Within r2SCAN, a two-dimensional crystal of Ge9S9AsSe8 (far pair) (remark: doubtful: the cells may differ in a second way, such as a distortion that only some of them made, so their differences needn't come from the stated change) is found to have an interaction energy of the pair (negative for attraction) of -1.252 eV.
Nb12Al13Co (P1) (middle pair) was studied in r2SCAN (remark: doubtful), where its interaction energy of the pair (negative for attraction) equals 0.275 eV.
trigonal Ga12Al4AsN13P2 (P3m1) (far pair) was studied in PET-MAD-S 1.6 (machine-learned potential), where its interaction energy of the pair (negative for attraction) equals -1.576 eV.
triclinic sodium aluminum nitride (NaAl11N12) (P1) (middle pair) was studied in SOGGA (remark: doubtful: it includes the strain energy of another functional's geometry), where its interaction energy of the pair (negative for attraction) equals 0.313 eV.
monoclinic Ag4Hg2Sn2S5ClSe2 (Cm) (far pair) was studied in HSE06 (remark: doubtful: it includes the strain energy of another functional's geometry), where its interaction energy of the pair (negative for attraction) equals -0.929 eV.
monoclinic magnesium bismuth telluride (Mg7BiTe8) (Cm) (close pair) was studied in r2SCAN (remark: doubtful: the cell's symmetry or starting geometry may have kept it from a lower structure), where its interaction energy of the pair (negative for attraction) equals -1.433 eV.
Within HSE06, Ag4In2B2PSe7 (P1) (close pair) (remark: doubtful: it includes the strain energy of another functional's geometry) is found to have an interaction energy of the pair (negative for attraction) of -0.012 eV.
Within PET-OMAD-S (machine-learned potential), monoclinic niobium palladium germanide (Nb9Pd25Ge2) (Cm) (close pair) is found to have an interaction energy of the pair (negative for attraction) of 0.527 eV.
Within r2SCAN, tetragonal calcium lead selenide (CaPb7Se8) (P4/mmm) (far pair) is found to have an interaction energy of the pair (negative for attraction) of -0.029 eV.
Pd7WAl16 (Fmmm) (close pair) was studied in AM05 (remark: doubtful: it includes the strain energy of another functional's geometry), where its interaction energy of the pair (negative for attraction) equals -0.576 eV.
Ni8PtSi3 (P1) (close pair) was studied in PET-OMAD-S (machine-learned potential) (remark: doubtful: the cells may differ in a second way, such as a distortion that only some of them made, so their differences needn't come from the stated change), where its interaction energy of the pair (negative for attraction) equals 0.033 eV.
trigonal tantalum bismuth gallium carbide (Ta7BiGa4C4) (P-3m1) (far pair) was studied in PBEsol (remark: doubtful), where its interaction energy of the pair (negative for attraction) equals -0.237 eV.